First-principles data

formula  space group  functional  result  experimental value
rhombohedral Rb2K2ZnAs2  R-3m, #166  r2SCAN+rVV10 shifted to the HSE06 gap  ordinary index no at 589 nm (E ⊥ c) 2.46; refractive index along the c axis at 589 nm 3.15  -
trigonal Li6Gd2UN6  P-31m, #162  r2SCAN shifted to the HSE06 gap  ordinary index no at 589 nm (E ⊥ c) 2.74; refractive index along the c axis at 589 nm 2.45  -
orthorhombic Sr5Al2As6  Pbam, #55  r2SCAN+rVV10 shifted to the HSE06 gap  RI at 589 nm (along a) 3.30; index of refraction for b-polarized light (589 nm) 3.45; refractive index along the c axis at 589 nm 3.55  -
orthorhombic Co3OF5  Amm2, #38  r2SCAN+U shifted to the HSE06 gap  RI at 589 nm (along a) 1.78; index of refraction for b-polarized light (589 nm) 1.63; refractive index along the c axis at 589 nm 2.26  -
CsInP  C2/m  r2SCAN+rVV10 shifted to the HSE06 gap  refractive index at 589 nm nearly normal to the ab plane 3.06; index of refraction for b-polarized light (589 nm) 3.65; 589 nm refractive index along an indicatrix axis inclined at 7° to a 3.94  -
AgZnInTe3  Cm  r2SCAN+rVV10 shifted to the HSE06 gap  index of refraction for b-polarized light (589 nm) 2.94; 589 nm refractive index along an indicatrix axis inclined at 13° to a 3.42; refractive index at 589 nm at 39° to the c axis 3.45  -
rhombohedral BaCd(CO3)2  R-3, #148  r2SCAN shifted to the HSE06 gap  ordinary index no at 589 nm (E ⊥ c) 1.74; refractive index along the c axis at 589 nm 1.57  -
ZrMoO5  C2/c  r2SCAN shifted to the HSE06 gap  index of refraction for b-polarized light (589 nm) 1.97; refractive index at 589 nm normal to the bc plane 2.01; refractive index along the c axis at 589 nm 2.13  -
triclinic K3NpMo2O10  P-1, #2  r2SCAN shifted to the HSE06 gap  589 nm refractive index along an indicatrix axis inclined at 28° to a 1.77; refractive index at 589 nm at 35° to the c axis 1.78; refractive index at 589 nm in a direction 31° from the b axis 1.85  -
orthorhombic K4SnO3  Pbca, #61  r2SCAN shifted to the HSE06 gap  RI at 589 nm (along a) 1.98; index of refraction for b-polarized light (589 nm) 1.95; refractive index along the c axis at 589 nm 1.90  -
triclinic PdIBr4  P-1, #2  r2SCAN+rVV10 shifted to the HSE06 gap  589 nm refractive index along an indicatrix axis inclined at 33° to a 3.20; refractive index at 589 nm at 17° to the c axis 3.67; refractive index at 589 nm in a direction 40° from the b axis 4.33  -
monoclinic yttrium titanium tantalum oxide  P21/c, #14  r2SCAN shifted to the HSE06 gap  refractive index at 589 nm at 24° to the c axis 2.11; 589 nm refractive index along an indicatrix axis inclined at 24° to a 2.15; index of refraction for b-polarized light (589 nm) 2.22  -
orthorhombic GdYScSbO7  Imma, #74  r2SCAN shifted to the HSE06 gap  RI at 589 nm (along a) 2.00; index of refraction for b-polarized light (589 nm) 1.99; refractive index along the c axis at 589 nm 1.99  -
monoclinic Ca(HSeO4)2·H2O  P21/c, #14  r2SCAN+rVV10 shifted to the HSE06 gap  index of refraction for b-polarized light (589 nm) 1.69; refractive index at 589 nm at 20° to the c axis 1.69; 589 nm refractive index along an indicatrix axis inclined at 18° to a 1.73  -
tetragonal silver selenogallate  P-4m2, #115  r2SCAN+rVV10 shifted to the HSE06 gap  ordinary index no at 589 nm (E ⊥ c) 2.76; refractive index along the c axis at 589 nm 3.15  AgGaSe2 (I-42d): refractive index 2.61 (single crystal, at 5300 nm, in the basal plane, 293 K), refractive index 2.58 (single crystal, along c)
Na2PdP2O7  C2/c  r2SCAN shifted to the HSE06 gap  refractive index along the c axis at 589 nm 1.67; refractive index at 589 nm normal to the bc plane 1.72; index of refraction for b-polarized light (589 nm) 1.72  -
orthorhombic Rb2TaI2Br4  Fmmm, #69  r2SCAN+rVV10 shifted to the HSE06 gap  RI at 589 nm (along a) 2.15; index of refraction for b-polarized light (589 nm) 2.05; refractive index along the c axis at 589 nm 2.17  -
BaYAgSeS2  Cmcm  r2SCAN+rVV10 shifted to the HSE06 gap  RI at 589 nm (along a) 2.63; index of refraction for b-polarized light (589 nm) 2.57; refractive index along the c axis at 589 nm 2.62  -
CdMnO3  R-3  r2SCAN+U shifted to the HSE06 gap  ordinary index no at 589 nm (E ⊥ c) 2.58; refractive index along the c axis at 589 nm 2.49  -
monoclinic Cd2ScNbO6  P21/c, #14  r2SCAN shifted to the HSE06 gap  refractive index at 589 nm at 54° to the c axis 2.25; index of refraction for b-polarized light (589 nm) 2.28; 589 nm refractive index along an indicatrix axis inclined at 19° to a 2.29  -
monoclinic Tl3YSb2S6  C2/m, #12  r2SCAN+rVV10 shifted to the HSE06 gap  refractive index (589 nm, nearly ⊥ bc plane) 4.27; index of refraction for b-polarized light (589 nm) 4.25; refractive index at 589 nm at 7° to the c axis 4.40  -
monoclinic C4H6Cl2CuN2O2  Pc, #7  r2SCAN+rVV10 shifted to the HSE06 gap  index of refraction for b-polarized light (589 nm) 1.71; refractive index at 589 nm nearly normal to the ab plane 1.84; 589 nm refractive index along an indicatrix axis inclined at 7° to a 1.93  -
monoclinic K3Ca2WO6  C2/m, #12  r2SCAN+U shifted to the HSE06 gap  index of refraction for b-polarized light (589 nm) 1.88; refractive index at 589 nm normal to the bc plane 1.90; refractive index along the c axis at 589 nm 1.97  -
K2Ti(OH)6  R-3  r2SCAN+rVV10 shifted to the HSE06 gap  ordinary index no at 589 nm (E ⊥ c) 1.65; refractive index along the c axis at 589 nm 1.69  -